When MoO2Cl2 adsorbed on a full inhibitor layer of ethanol (bound by EtOH + OH* → C2H5O* + H2O; 3.4 per nm²), less one molecule per cell, on non-crystalline SiO2 with 4.1 surface OH groups per square nanometer (1.45 nm² supercell) is calculated with ωB97M-V//r2SCAN+rVV10 (remark: not checked against measurements; one patch of a glass that a learned potential made; the slab has a lower form), the molecular adsorption energy (negative if bound) is -0.70 eV.